DFT results

According to RPBE on rescaled PBEsol geometries, an unsupported (0001) film with a thickness of 0.79 nm, made of hexagonal cobalt in #194 (4 atomic planes, ordered array of 9.6 N adatoms per nm² on the upper surface) (remark: not checked against measurements) has a surface binding energy per adsorbed N atom with respect to ½ N2 (negative if favourable, not ZPE-corrected) of 0.39 eV.